Calculated properties

- ScSi on GaP(001): DFT-r2SCAN interfacial energy -0.727 J m-2
- I4/mmm In(110) on Pmc21 AlGaN2(100) [wurtzite (11-20)]: r2SCAN+rVV10 d_min (film–substrate) 2.22 Å, interface dipole potential step ΔV -0.254 eV
- δ-tungsten mononitride: DFT-r2SCAN density 16.13 g/cm³, energy above the convex hull of competing phases 326 meV per atom, cohesive energy (E_coh) 6.53 eV atom⁻¹, density of states at the Fermi energy 0.49 per eV per atom; vs experiment: density = 15940 kg/m³ (hexagonal)
- ZrSe₂ (0001)/LaVO₄ (001) interface: r2SCAN+rVV10 W_sep 0.325 J m-2, d_min (film–substrate) 2.94 Å, interface dipole potential step ΔV -0.0892 eV
- cubic TaIr₆Ga (No. 225): DFT-r2SCAN net spin moment 0.00 μ_B/atom
- Zn0.3125Cd0.6875Se/Zn0.25Mg0.75Se on InP(001): HSE06 + SOC CBO (second layer relative to the first layer) 0.883 eV, VBO (first layer relative to the second layer) 0.669 eV, calculated bandgap of the first layer 1.56 eV, calculated bandgap of the second layer 3.11 eV
- TiW (110) [bcc (110)]/YScO₃ (100) interface: r2SCAN+rVV10 d_min (film–substrate) 1.97 Å, interface dipole potential step ΔV 2.06 eV
- Fm-3m NaI(110) on Fm-3m Mg2Si(110): r2SCAN+rVV10 W_sep 0.672 J m-2, d_min (film–substrate) 2.96 Å, interface dipole potential step ΔV -1.30 eV